Computed values

formula & case & functional & remark & electron affinity [eV] \\
\hline
SnBiSbTe4 & sheet, two layers, turned 180°, Te over Te & rVV10 & doubtful & 4.6 \\
SnS2 & sheet & r2SCAN+rVV10 & - & 5.2 \\
Bi$_2$SeTe$_2$ & two-dimensional (2D) nanosheet, bilayer, parallel stacking, Te over Se & LDA & doubtful & 5.3 \\
ordered In$_{0.5}$Ga$_{0.5}$Te & two-dimensional (2D) nanosheet, bilayer, 180° twist, Te on top of Te & vdW-DF-cx & doubtful & 3.8 \\
indium monosulfide (InS) & two-dimensional (2D) nanosheet, bilayer, 180° twist, S on top of S & PBE+D3(BJ) & - & 4.6 \\
AsSbSe2Te & sheet, two layers, turned 180°, Se over Te & PBE+D3(BJ) & doubtful & 4.8 \\
tungsten ditelluride (WTe$_2$) & two-dimensional (2D) nanosheet, bilayer, one layer rotated by 180°, Te at the hollow site & LDA & - & 3.9 \\
BP & sheet & rev-vdW-DF2 & - & 4.3 \\
tungsten disulfide (WS$_2$) & two-dimensional (2D) nanosheet, bilayer, 180° twist, S on top of S & r2SCAN & - & 4.0 \\
tin dioxide (SnO$_2$) & two-dimensional (2D) nanosheet, two monolayers stacked with a 180° twist, oxygen above tin & r2SCAN+D3(BJ) & doubtful & 5.8 \\
bismuth telluride (Bi$_2$Te$_3$) & two-dimensional (2D) nanosheet, bilayer, 180° twist, Te on top of Te & RPBE+D3 & - & 4.3 \\
MoSSe & two-dimensional (2D) nanosheet, 2L, θ = 0°, Se-over-hollow registry & PBE+D3(BJ) & doubtful & 4.8 \\
BiSbSe$_2$Te & two-dimensional (2D) nanosheet & LDA & - & 4.9 \\
WSeTe & sheet, two layers, turned 180°, Te over a hollow & vdW-DF-C09 & doubtful & 4.7 \\
gallium(II) sulfide (GaS) & two-dimensional (2D) nanosheet, bilayer, 180° twist, S on top of S & PBE+D3 & - & 3.6 \\
SnZnTe2 & sheet & PBE+D3(BJ) & doubtful & 4.6 \\